Calculated properties

According to r2SCAN with HSE06 band edges, a bismuth vacancy (VBi) in tetragonal Ti2Ni2AlBi intermetallic (I-42d, #122) has a unpaired electrons (charge +1) of 0.00 and a unpaired electrons (charge 0) of 1.
At the r2SCAN+rVV10 with HSE06 band edges level, Mg vacancy in AgMg2InSe4 (I-42m) (remark: further charges may be stable) shows a unpaired electrons (charge +2) of 0.00, a unpaired electrons (charge -1) of 1 and a unpaired electrons (charge -2) of 0.00.
At the r2SCAN with HSE06 band edges level, N on O's site in Li2W2O7 (P-1) (site 2i at 0.05 0.11 0.63) shows a unpaired electrons (charge +3) of 0.00, a unpaired electrons (charge +2) of 1, a unpaired electrons (charge +1) of 0.00, a unpaired electrons (charge 0) of 1 and a unpaired electrons (charge -1) of 0.00.
At the r2SCAN with HSE06 band edges level, aluminum at the silicon position (AlSi) in trigonal Ga3Sr3SbSi2O14 (P321, #150) shows a unpaired electrons (charge +1) of 0.00, a unpaired electrons (charge 0) of 1 and a unpaired electrons (charge -1) of 0.00.
At the r2SCAN with HSE06 band edges level, the germanium self-interstitial (Ge_{i}) in β-NaFeO2-type CdGeN2 (remark: further charges may be stable) shows a unpaired electrons (charge +4) of 0.00, a unpaired electrons (charge +3) of 1, a unpaired electrons (charge +2) of 0.00 and a unpaired electrons (charge +1) of 1.
At the r2SCAN with HSE06 band edges level, fluorine at the oxygen position (FO) in monoclinic LuNbO4 (lutetium niobium oxide) (P2/c, #13) (site 4g at 0.25 0.07 0.59) (remark: further charges may be stable) shows a unpaired electrons (charge +1) of 0.00 and a unpaired electrons (charge 0) of 1.
According to r2SCAN with HSE06 band edges, Si on N's site in Hf3N4 (C2/m) (site 4i at 0.15 0 0.34) (remark: further charges may be stable) has a unpaired electrons (charge +3) of 0.00, a unpaired electrons (charge +2) of 1 and a unpaired electrons (charge +1) of 0.00.
At the r2SCAN+rVV10 with HSE06 band edges level, H vacancy in C9H7NO4Zn (C2/c) (site 8f at 0.23 0.17 0.12) shows a unpaired electrons (charge +1) of 0.00, a unpaired electrons (charge 0) of 1 and a unpaired electrons (charge -1) of 0.00.
According to r2SCAN with HSE06 band edges, a lithium-on-gold antisite defect (LiAu) in monoclinic LiAuF4 (lithium gold fluoride) (C2/c, #15) (remark: further charges may be stable) has a unpaired electrons (charge 0) of 2, a unpaired electrons (charge -1) of 1 and a unpaired electrons (charge -2) of 0.00.
At the r2SCAN with HSE06 band edges level, silicon at the boron position (SiB) in triclinic MoPr2B2O9 (P-1, #2) (site 2i at 0.24 0.75 0.84) shows a unpaired electrons (charge +1) of 0.00 and a unpaired electrons (charge 0) of 1.
According to r2SCAN with HSE06 band edges, a zinc vacancy (VZn) in monoclinic ordered ZnSiAs1.5P0.5 (C2, #5) (remark: further charges may be stable) has a unpaired electrons (charge -1) of 1 and a unpaired electrons (charge -2) of 0.00.
At the r2SCAN with HSE06 band edges level, lithium at the strontium position (LiSr) in orthorhombic SnSrO3 (Pnma, #62) shows a unpaired electrons (charge +1) of 0.00, a unpaired electrons (charge 0) of 1 and a unpaired electrons (charge -1) of 0.00.
At the r2SCAN+rVV10 with HSE06 band edges level, interstitial Te in HgZnTe2 (P-4m2) shows a unpaired electrons (charge +1) of 1 and a unpaired electrons (charge 0) of 0.00.
At the r2SCAN with HSE06 band edges level, Li on Mg's site in Sr2MgTeO6 (C2/m) shows a unpaired electrons (charge +2) of 1, a unpaired electrons (charge +1) of 0.00, a unpaired electrons (charge 0) of 1 and a unpaired electrons (charge -1) of 0.00.
At the r2SCAN with HSE06 band edges level, an oxygen vacancy (VO) in trigonal InSiO3 (P-31m, #162) shows a unpaired electrons (charge +2) of 0.00, a unpaired electrons (charge +1) of 1 and a unpaired electrons (charge 0) of 0.00.
According to r2SCAN+rVV10 with HSE06 band edges, a rubidium vacancy (VRb) in orthorhombic Cs2RbInP2 (cesium rubidium indium phosphide) (Ibam, #72) has a unpaired electrons (charge 0) of 1 and a unpaired electrons (charge -1) of 0.00.
According to r2SCAN with HSE06 band edges, Li on Zn's site in Bi6ZnO7(PO4)2 (C2) has a unpaired electrons (charge +2) of 1, a unpaired electrons (charge +1) of 0.00 and a unpaired electrons (charge -1) of 0.00.
At the r2SCAN with HSE06 band edges level, nitrogen at the oxygen position (NO) in monoclinic Ba4Ga2O7 (barium gallium oxide) (P21/c, #14) (site 2a at 0 0 0) shows a unpaired electrons (charge +3) of 2, a unpaired electrons (charge +2) of 1, a unpaired electrons (charge +1) of 0.00, a unpaired electrons (charge 0) of 1 and a unpaired electrons (charge -1) of 0.00.
At the r2SCAN with HSE06 band edges level, Mg on Lu's site in Lu2Sn2O7 (Fd-3m) shows a unpaired electrons (charge +2) of 1, a unpaired electrons (charge +1) of 0.00, a unpaired electrons (charge 0) of 1 and a unpaired electrons (charge -1) of 0.00.
According to r2SCAN with HSE06 band edges, Cl on O's site in Sr2V2O7 (C2/m) (site 2c at 0 0 0.5) (remark: further charges may be stable) has a unpaired electrons (charge +1) of 0.00 and a unpaired electrons (charge 0) of 1.
According to r2SCAN with HSE06 band edges, the tin self-interstitial (Sn_{i}) in cubic Ca6SnO8 (calcium tin oxide) (Fm-3m, #225) has a unpaired electrons (charge +4) of 0.00, a unpaired electrons (charge +2) of 0.00, a unpaired electrons (charge 0) of 0.00 and a unpaired electrons (charge -1) of 1.
At the r2SCAN with HSE06 band edges level, O vacancy in Y4GeO8 (Pnma) (site 4c at 0.12 0.25 0.78) (remark: further charges may be stable) shows a unpaired electrons (charge +2) of 0.00, a unpaired electrons (charge +1) of 1 and a unpaired electrons (charge 0) of 0.00.
At the r2SCAN+rVV10 with HSE06 band edges level, nitrogen at the oxygen position (NO) in tetragonal CsAgO (cesium silver oxide) (I4/mmm, #139) shows a unpaired electrons (charge 0) of 1 and a unpaired electrons (charge -1) of 0.00.
According to r2SCAN+rVV10 with HSE06 band edges, Li on Mg's site in Mg2In2Se5 (P-3m1) has a unpaired electrons (charge +1) of 0.00, a unpaired electrons (charge 0) of 1 and a unpaired electrons (charge -1) of 0.00.